Computed values

| formula | symmetry | functional | maximum long-time d-shell magnetic moment in the paramagnetic phase [μ_B] | largest instantaneous d-shell magnetic moment [μ_B] | mass enhancement factor |
|---|---|---|---|---|---|
| RhW₄ | I4/mmm, tetragonal | PBEsol+DMFT | 0.189 | 1.287 | 1.073 |